compound, symmetry, case, method, result
Zn2SO, Cm, applied [001]–[100] shear of +4.5%, GGA-PBEsol, mean distance to the closest neighbouring atom 2.063 Å; shortest Zn nearest-neighbour distance 1.960 Å; largest Zn–ligand distance in the first coordination shell 2.029 Å
HfSiS, P4/nmm, "+2% equibiaxial strain in (001), other strain components zero", GGA-PBEsol, mean distance to the closest neighbouring atom 2.623 Å; shortest Hf nearest-neighbour distance 2.672 Å; largest Hf–ligand distance in the first coordination shell 2.789 Å
BaSrZr2O6, P4/mmm, applied [100]–[001] shear of +1.8%, r²SCAN, mean distance to the closest neighbouring atom 2.258 Å; shortest O nearest-neighbour distance 2.089 Å; largest O–ligand distance in the first coordination shell 2.090 Å
TiVO4, Pc, "+3% equibiaxial strain in (010), other strain components zero", GGA-PBEsol, mean distance to the closest neighbouring atom 1.842 Å; shortest Ti nearest-neighbour distance 1.823 Å; largest Ti–ligand distance in the first coordination shell 2.279 Å